Calculated properties

otherwise H-covered Si(001)-2×1, reaction GeH3C4H9(g) → GeH2C4H9* + H* (dissociative adsorption) at the two atoms of one dimer (bare Si and bare Si), 2.36 nm² cell
functional: r2SCAN+rVV10
remark: not checked against measurements
adsorption energy before reaction (negative if bound): -0.65 eV
reaction energy (from the separated reactants to the product): -2.72 eV